Calculated properties

With r2SCAN+rVV10, we obtain for the band of the Hf-N stretch of N bonded to two C and Hf (mixed with the rock of CH3 bonded to N; one mode per cell) at the reacting site after the step O-H* + HfCp(NMe2)3 → O-Hf(C5H5)(NMe2)2* + HNMe2 on hydroxylated (101) face of α-cristobalite SiO2 with 4.9 OH nm⁻² present as single silanols (1.6 nm² surface cell) (remark: such values missed their lab check in r2SCAN+rVV10; the product may have lower forms) a harmonic normal-mode frequency of 546 cm^-1 and a harmonic freq. (deuterated, H → D) of 484 cm^-1.
Calculations on a gain peak (mostly the Si-H stretch of SiH bonded to two Si and Sn) in the infrared difference spectrum (after less before, reacting groups only, field normal to the surface, 20 cm-1 line width) of the step SiH4(g) → SiH3* + H* (at the two atoms of one dimer (bare Si and bare Sn)) on clean Si(001)-(2×1) surface (2.4 nm² surface cell) with r2SCAN+rVV10 (remark: the product may have lower forms) yield a harmonic normal-mode frequency of 2161 cm^-1.